DFT results

Bi1 In2 S6 Sb1 (Pm) | WC (remark: doubtful: it includes the strain energy of another functional's geometry) | E_mix (ref. BiInS₃ and SbInS₃, both P21/m) -0.446 meV/atom